DFT results

According to transition-state theory on optB88-vdW//r2SCAN+rVV10, the reaction [C6H6N]* + HfCl4 → Cl* + [C6H6N]HfCl3 at a full inhibitor layer of aniline (bound by aniline → C6H6N* + ½ H2; 4.3 per nm²), less one molecule per cell, on clean NiAl (110) facet (0.92 nm² supercell, gas pressure 10 Pa) (remark: not checked against measurements; from a constrained structure, not a true saddle; with estimated vibrations) has an Arrhenius activation energy at 250 °C, relative to the adsorbed state of 0.49 eV, a log10[k(250 °C)/s⁻¹] for the adsorbed precursor state reacting of 8.4, a lg(k_rev/s⁻¹), T = 250 °C of 5.8 and a log10 of the reactive sticking probability at 250 °C of -1.7.